1. Ti2VC2 (space group C2/m), (001) surface, ending in V over TiC: r2SCAN meta-GGA outer atoms move out from slab middle (V) -0.09 Å
2. monoclinic Cu₂HgSiTe₂Se₂ (space group #5), N atom occupying a Te lattice site, at the defect's most favorable μ limit: r²SCAN+rVV10 with HSE06 band edges formation energy with Fermi level in mid gap 3.14 eV
3. orthorhombic RbCdCl₃ (space group #62), S atom occupying a Cl lattice site, 4c lattice site at (0.47, 0.25, 0.1) in reduced coordinates: HSE06 hybrid DFT transition level above valence band (+3/+1) 0.81 eV, transition level below conduction band (+3/+1) 4.30 eV, transition level above valence band (+1/0) 1.97 eV, transition level below conduction band (+1/0) 3.15 eV, transition level above valence band (0/-1) 1.97 eV, transition level below conduction band (0/-1) 3.15 eV
4. hexagonal DyRh₃B₂ (0001) surface (space group #191), outermost layer 3 Rh, subsurface DyB₂: r2SCAN meta-GGA work function 4.9 eV
5. rhombohedral LaAlO₃, P diffusing interstitially, 5+ charge state: r2SCAN meta-GGA (remark: r2SCAN's barrier changed by +0.54 eV from the smaller supercell to the larger, so it may not be converged in the cell's size) migration barrier (in all three dimensions) 1.48 eV
6. orthorhombic BeSnAsP (110) surface (space group #24), outermost layer P, subsurface BeSn, from the bulk band edges: r2SCAN meta-GGA electron affinity 4.2 eV
7. tetragonal Tl₂HgSnSe₄ (100) surface (space group #121), outermost layer 2 Se, subsurface Tl₂HgSn, from the bulk band edges: r²SCAN+rVV10 ionization energy 5.3 eV
8. Ba4Sn3O10 (space group I4/mmm), (001) surface, ending in O over Ba: r2SCAN meta-GGA filled surface states above valence top 0.11 eV, tensile surface stress averaged over directions 1.3 N/m
9. tetragonal Y₅AgTe₄ (101) surface (space group #87), outermost layer half a layer of Y, subsurface Te and Y: r²SCAN+rVV10 work function 3.3 eV
10. antiperovskite K₃OI, missing K atom: r²SCAN+rVV10 with HSE06 band edges (remark: further charges may be stable) transition level above valence band (0/-1) 1.02 eV, transition level below conduction band (0/-1) 1.35 eV
11. Bi2NiGaO6 (space group R3), (0001) surface, ending in Ni over 3 O, from the bulk band edges: HSE06 hybrid DFT electron affinity 4.2 eV
12. La2ScAlO6 (space group P21/c), Mg on Sc's site: r²SCAN with HSE06 band edges zero phonon line (electron capture at charge 0) 5.19 eV, relaxation energy (electron capture at charge 0) 0.86 eV, mean phonon energy (electron capture at charge 0) 58 meV, lower bound on the Huang Rhys factor (electron capture at charge 0) 14.7, classical barrier to nonradiative capture (electron capture at charge 0) 5.49 eV, emission peak if radiative (electron capture at charge 0) 4.33 eV
13. Sc2In4O9 (space group P-3c1), interstitial O, in the growth that favours it most: r²SCAN with HSE06 band edges formation energy with Fermi level at valence band top (charge +2) 1.30 eV, formation energy with Fermi level at valence band top (charge +1) 2.01 eV, formation energy with Fermi level at valence band top (charge 0) 2.91 eV, formation energy with Fermi level at valence band top (charge -1) 5.58 eV, formation energy with Fermi level at valence band top (charge -2) 8.01 eV
14. hexagonal Tm₆FeSb₂ (0001) surface (space group #189), outermost layer Tm₃Sb₂, subsurface Tm₃Fe: r²SCAN+rVV10 work function 3.3 eV
15. LaPd2Ga3 (space group P6/mmm), (0001) surface, ending in 3 Ga over LaPd2 and, on the other side, ending in LaPd2 over 3 Ga: r2SCAN meta-GGA mean surface energy 1.51 J/m², mean tensile surface stress averaged over directions 1.9 N/m
16. (Ba₀.₃₅Sr₀.₆₅)₂CuO₃ (space group #71), random alloy: r2SCAN meta-GGA volume 15 Å³/atom
17. sulvanite-type Cu₃VSe₄, Se self-interstitial: r²SCAN with HSE06 band edges unpaired electrons (charge +2) 0.00, unpaired electrons (charge 0) 0.00, unpaired electrons (charge -1) 1
18. Heusler YAu₂In (111) surface, outermost layer half a layer of In, subsurface Au: r2SCAN meta-GGA surface energy 1.1 J/m2
19. V5Si3 (space group P63/mcm), (0001) surface, ending in half a plane of V over V3Si3: r2SCAN meta-GGA outer atoms move out from slab middle (V) -0.06 Å
20. tetragonal GeV₄Se₈ (001) surface (space group #119), outermost layer 4 Se, subsurface 2 V: r2SCAN meta-GGA outer atoms move out from slab middle (Se) 0.05 Å
21. monoclinic ordered SrSe₀.₂₅S₀.₇₅ (space group #12), missing Sr atom, 4i site at (0.37, 0, 0.13), under the growth conditions most favorable for the defect: r²SCAN+rVV10 with HSE06 band edges formation energy with Fermi level at valence band top (charge +4) 2.01 eV, formation energy with Fermi level at valence band top (charge +3) 1.93 eV, formation energy with Fermi level at valence band top (charge +2) 1.76 eV, formation energy with Fermi level at valence band top (charge +1) 2.67 eV, formation energy with Fermi level at valence band top (charge 0) 3.32 eV, formation energy with Fermi level at valence band top (charge -1) 3.54 eV
22. CuGaF6 (space group C2/m): r²SCAN+rVV10 theoretical least direct gap 2.08 eV
23. orthorhombic Sc₂Mo₃O₁₂ (010) surface, outermost layer 4 O, subsurface Mo and 2 Mo, from the bulk band edges: r2SCAN meta-GGA ionization energy 9.8 eV
24. rhombohedral Ag₄SnP₁₀ (101̄4) surface (space group #160), outermost layer 3 P, subsurface Sn and, on the other side, outermost layer 3 P, subsurface Ag: r2SCAN meta-GGA mean surface energy 0.62 J/m², mean tensile surface stress averaged over directions -0.4 N/m